{"compound": "low-density a-InGaZnO4 (ρ = 5.53 g/cm³)", "system": "O atom (bonded to 2 In and 2 Ga; 3.86 Å from the defect) at an O vacancy (charge 0; the missing O was bonded to 2 In, 1 Ga and 1 Zn; nearest metals Ga at 1.4 Å, Zn at 1.6 Å, In at 2.5 Å, In at 2.9 Å and Ga at 3.1 Å)", "method": "r2SCAN meta-GGA", "remark": "such values missed their lab check; a learned potential made the glass", "¹⁷O quadrupolar coupling constant C_Q [MHz]": -2.63, "asymmetry parameter of the nuclear quadrupole interaction": 0.70}